ordered GeSe0.5Te0.5, two-dimensional crystal, uniaxially strained in-plane by -2%, normal to a shortest lattice vector; rev-vdW-DF2; ionization potential: 4.49 eV